Compound & Space group & experiment & Theory & Result \\
\hline
monoclinic AlTaO$_{4}$ & P2/c & AlTaO4 (alumotantite, Pbcn): density 7.47 g/cm³ & GGA-PBE & density 7.29 g/cm³; cohesive energy 6.91 eV/atom \\
Ba2Pd3Zn14 & R3m & - & r²SCAN & density 7.69 g/cm³; energy above competing phases 61 meV/atom; cohesive energy 2.25 eV/atom; states at Fermi level 0.37 per eV per atom \\